Simulation summary

Task: estimate the transition-state theory on ωB97M-V//PBE0-D3(BJ) result for the gas-phase reaction TiCl3(OtBu) → TiCl3(OH) + Me2C=CH2 (remark: not checked against measurements).
Answer: log10 k_uni (s⁻¹) in the high-pressure limit at 300 °C -0.3 and log10 k_uni (s⁻¹) in the high-pressure limit at 400 °C 1.8

Task: estimate the transition-state theory on PBE0-D3(BJ) result for the gas-phase reaction Y(OMe)3 → YH(OMe)2 + HCHO (remark: not checked against measurements; the saddle lies below the separated products).
Answer: log10 k_uni (s⁻¹) in the high-pressure limit at 200 °C -11.9, log10 k_uni (s⁻¹) in the high-pressure limit at 300 °C -6.5 and log10 k_uni (s⁻¹) in the high-pressure limit at 400 °C -2.8